Simulation summary

With r²SCAN ΔSCF on r²SCAN+rVV10 geometries, we obtain for a C atom (bonded to O and Mo; one of 5 alike) of intact adsorbed Mo(CO)6 on hydroxylated monoclinic HfO2(-111), with 2.3 terminal OH and 2.3 bridging OH per nm² (coverage 0.76 per nm²) (remark: its lab check passed, but had no case like this; a bond of the surface opens) a C 1s core-level binding energy (CLBE, from the surface's pre-adsorption vacuum level, aligned to one measured peak) of 291.66 eV. With PBEsol ΔSCF on r²SCAN+rVV10 geometries, we obtain for a C atom (in C12H33HfN4; bonded to 2 H, N and C; C-N 1.45 Å, C-C 1.53 Å; one of 3 alike) of reacted Hf(NEtMe)4 (turned into C12H33HfN4 (with H from the slab, on O)) on Si(100)-(2×1), with one OH and one H on each dimer, and every OH on the same side of the row (coverage 0.42 per nm²) (remark: its lab check passed, but had no case like this; other products may be lower) a C 1s core-level binding energy (CLBE, from the surface's pre-adsorption vacuum level, aligned to one measured peak) of 290.27 eV. Calculations on a C atom (bonded to 2 H, O and C; one of 3 alike) of gaseous (3-aminopropyl)triethoxysilane (APTES) (in the isolated-molecule limit) with HSE06 ΔSCF on r²SCAN+rVV10 geometries yield a C 1s binding energy (referenced to the vacuum level, calibrated to one measured line) of 291.88 eV and a C 1s core-level shift with respect to C bound to 4 H atoms in gaseous CH₄ of 1.04 eV. Calculations on a C atom (bonded to 2 H, N and C) of gaseous N,N-dimethylpropylamine (NMe2Pr) (in the isolated-molecule limit) with RPBE ΔSCF on r²SCAN+rVV10 geometries yield a C 1s binding energy (referenced to the vacuum level, calibrated to one measured line) of 290.99 eV and a C 1s core-level shift with respect to C bound to 4 H atoms in gaseous CH₄ of 0.15 eV. With r²SCAN ΔSCF on r²SCAN+rVV10 geometries, we obtain for a C atom (in C14H17Ru; bonded to 2 H and 2 C; one of 2 alike) of the adsorbed product of the step Ru(EtCp)2 → C14H17Ru* + H* (Ru(EtCp)2 dissociates at a C-H bond of an ethyl's CH3) on clean Ru(0001) (adsorbate coverage of 0.99 per nm²) (remark: its lab check passed, but had no case like this; the product may have lower forms; the hole is probably overscreened in this small cell; a charge-transfer final state, so the main line may lie higher) a C 1s core-electron binding energy (CEBE) from EF on a scale anchored to one measured line of 286.24 eV. Calculations on a C atom (in C3H9Si; bonded to 3 H and Si, and to W of the surface; one of 2 alike) of reacted SiMe3Cl (split into C3H9Si (on W) and Cl (on W)) on clean W(110) (adsorbate coverage of 0.88 per nm²) with RPBE ΔSCF on r²SCAN+rVV10 geometries (remark: its lab check passed, but had no case like this; other products may be lower) yield a C 1s core-electron binding energy (CEBE) from EF on a scale anchored to one measured line of 283.93 eV. With PBEsol ΔSCF on r²SCAN+rVV10 geometries, we obtain for a C atom (bonded to 3 H and In, and to Ti of the surface) of intact adsorbed InMe3 on bare (001) surface of C54-TiSi₂ (adsorbate coverage of 0.64 per nm²) (remark: its lab check passed, but had no case like this; the thin slab distorts; the surface is metastable, as it has a lower form; at best metastable, as a reacted form is lower) a C 1s core-electron binding energy (CEBE) from EF on a scale anchored to one measured line of 283.65 eV. Calculations on a C atom (bonded to 2 H and 2 C; one of 2 alike) of gaseous 1,3-cyclohexadiene (chd) (in the isolated-molecule limit) with RPBE ΔSCF on r²SCAN+rVV10 geometries yield a C 1s binding energy (referenced to the vacuum level, calibrated to one measured line) of 290.65 eV and a C 1s core-level shift with respect to C bound to 4 H atoms in gaseous CH₄ of -0.19 eV. With RPBE ΔSCF on r²SCAN+rVV10 geometries, we obtain for a C atom (bonded to 2 H, C and S) of intact adsorbed EtSH on clean Co(0001) (adsorbate coverage of 1.19 per nm²) (remark: its lab check passed, but had no case like this; at best metastable, as a reacted form is lower) a C 1s core-electron binding energy (CEBE) from EF on a scale anchored to one measured line of 285.09 eV. Calculations on a C atom (bonded to 2 H and 2 C; one of 2 alike) of intact adsorbed Mg(EtCp)2 on α-cristobalite SiO₂(101) surface with 4.9 single silanol groups per nm² (adsorbate coverage of 0.61 per nm²) with PBEsol ΔSCF on r²SCAN+rVV10 geometries (remark: its lab check passed, but had no case like this) yield a C 1s core-level binding energy (CLBE, from the surface's pre-adsorption vacuum level, aligned to one measured peak) of 289.65 eV. With PBEsol ΔSCF on r²SCAN+rVV10 geometries, we obtain for a C atom (bonded to H and 2 C; one of 3 alike) of intact adsorbed pyridine on Ir(111) slab with a p(2×2) array of O adatoms in threefold fcc positions (¼ monolayer) (adsorbate coverage of 0.98 per nm²) (remark: its lab check passed, but had no case like this; at best metastable, as a reacted form is lower) a C 1s core-electron binding energy (CEBE) from EF on a scale anchored to one measured line of 284.68 eV. With HSE06 ΔSCF on r²SCAN+rVV10 geometries, we obtain for a C atom (in CH5AlN; bonded to 3 H and Al) of the adsorbed product of the step N-AlMe2* + NH3 → N-AlMe(NH2)* + CH4 (earlier: AlMe3 monomer binds at N-H and loses Me as CH4) on β-Si3N4(0001) with 6.0 NH2 and 6.0 NH per nm² (coverage 0.67 per nm²) (remark: its lab check passed, but had no case like this; the product may have lower forms) a C 1s core-level binding energy (CLBE, from the surface's pre-adsorption vacuum level, aligned to one measured peak) of 287.41 eV. Calculations on a C atom (bonded to 3 H and Si; one of 3 alike) of intact adsorbed SiMe3(NMe2) on bare (110) face of GaAs (adsorbate coverage of 0.74 per nm²) with r²SCAN ΔSCF on r²SCAN+rVV10 geometries (remark: its lab check passed, but had no case like this) yield a C 1s core-level binding energy (CLBE, from the surface's pre-adsorption vacuum level, aligned to one measured peak) of 289.58 eV. With PBEsol ΔSCF on r²SCAN+rVV10 geometries, we obtain for a C atom (bonded to 3 H and C) of intact adsorbed BuSH on bare (110) face of NiAl (adsorbate coverage of 1.08 per nm²) (remark: its lab check passed, but had no case like this; the hole is probably overscreened in this small cell) a C 1s core-electron binding energy (CEBE) from EF on a scale anchored to one measured line of 284.95 eV. With PBEsol ΔSCF on r²SCAN+rVV10 geometries, we obtain for a C atom (bonded to O and Ru) of intact adsorbed tricarbonyl(2,3-dimethylbutadiene)ruthenium on bare TiN(100) (coverage 0.86 per nm²) (remark: its lab check passed, but had no case like this) a C 1s core-electron binding energy (CEBE) from EF on a scale anchored to one measured line of 286.46 eV. Calculations on a C atom (in C2F3O; bonded to 3 F and C) of reacted CF3COOH (split into OH (on Si) and C2F3O (on Ni and Si)) on clean (010) face of orthorhombic NiSi (Pnma, shortest axis b) (adsorbate coverage of 0.89 per nm²) with r²SCAN ΔSCF on r²SCAN+rVV10 geometries (remark: its lab check passed, but had no case like this; the thin slab distorts; the surface is metastable, as it has a lower form; other products may be lower) yield a C 1s core-electron binding energy (CEBE) from EF on a scale anchored to one measured line of 290.92 eV. Calculations on a C atom (bonded to 3 H and O; one of 4 alike) of intact adsorbed Hf(OMe)4 on non-crystalline Al₂O₃ carrying 7.2 OH per nm² of surface (adsorbate coverage of 0.90 per nm²) with r²SCAN ΔSCF on r²SCAN+rVV10 geometries (remark: its lab check passed, but had no case like this; one small patch, and a learned potential made the glass; the surface is metastable, as it has a lower form; partly dissociated, with a bond stretched by over 18%; a bond of the surface opens) yield a C 1s core-level binding energy (CLBE, from the surface's pre-adsorption vacuum level, aligned to one measured peak) of 291.34 eV. Calculations on a C atom (bonded to O and Co; one of 2 alike) of gaseous dicarbonyl(cyclopentadienyl)cobalt (CoCp(CO)2) (isolated molecule) with PBEsol ΔSCF on r²SCAN+rVV10 geometries yield a C 1s binding energy (referenced to the vacuum level, calibrated to one measured line) of 292.87 eV and a C 1s core-level shift with respect to C bound to 4 H atoms in gaseous CH₄ of 2.03 eV. With RPBE ΔSCF on r²SCAN+rVV10 geometries, we obtain for a C atom (bonded to 3 H and Si; one of 4 alike) of gaseous tetramethylsilane (SiMe4) (in the isolated-molecule limit) a C 1s binding energy (referenced to the vacuum level, calibrated to one measured line) of 289.72 eV and a C 1s core-level shift with respect to C bound to 4 H atoms in gaseous CH₄ of -1.12 eV. With RPBE ΔSCF on r²SCAN+rVV10 geometries, we obtain for a C atom (bonded to O and Co, and to Co of the surface) of intact adsorbed CoCp(CO)2 on bare CoSi2(111), ending in a Si-Co-Si trilayer (coverage 0.91 per nm²) (remark: its lab check passed, but had no case like this; partly dissociated, with a bond stretched by over 18%) a C 1s core-electron binding energy (CEBE) from EF on a scale anchored to one measured line of 285.66 eV. With RPBE ΔSCF on r²SCAN+rVV10 geometries, we obtain for a C atom (in C2H5; bonded to 2 H and C, and to 2 Mo of the surface) of reacted GaEt3 (split into C4H10Ga (on O) and C2H5 (on Mo)) on Mo(110), with half a layer of O in threefold hollows (2×1) (coverage 0.89 per nm²) (remark: its lab check passed, but had no case like this; other products may be lower) a C 1s core-electron binding energy (CEBE) from EF on a scale anchored to one measured line of 283.66 eV. With PBEsol ΔSCF on r²SCAN+rVV10 geometries, we obtain for a C atom (bonded to H and 2 C, and to Ru of the surface; one of 2 alike) of intact adsorbed Pt(MeCp)Me3 on bare (110) face of RuAl (adsorbate coverage of 1.00 per nm²) (remark: its lab check passed, but had no case like this; partly dissociated, with a bond stretched by over 18%; at best metastable, as a reacted form is lower) a C 1s core-electron binding energy (CEBE) from EF on a scale anchored to one measured line of 283.95 eV. With RPBE ΔSCF on r²SCAN+rVV10 geometries, we obtain for a C atom (bonded to 3 H and N; one of 6 alike) of gaseous tris(dimethylamido)(methyl)tin (SnMe(NMe2)3) (in the isolated-molecule limit) a C 1s binding energy (referenced to the vacuum level, calibrated to one measured line) of 290.77 eV and a C 1s core-level shift with respect to C bound to 4 H atoms in gaseous CH₄ of -0.07 eV. Calculations on a C atom (bonded to 3 H and O; one of 3 alike) of gaseous trimethoxy(phenyl)silane (SiPh(OMe)3) (in the isolated-molecule limit) with r²SCAN ΔSCF on r²SCAN+rVV10 geometries yield a C 1s binding energy (referenced to the vacuum level, calibrated to one measured line) of 292.12 eV, a C 1s core-level shift with respect to C bound to 4 H atoms in gaseous CH₄ of 1.28 eV, an initial-state contribution to the C 1s core-level shift relative to C bonded to 4 H in gas-phase CH₄ of 1.78 eV and a final-state contribution to the C 1s core-level shift relative to C bonded to 4 H in gas-phase CH₄ of -0.50 eV.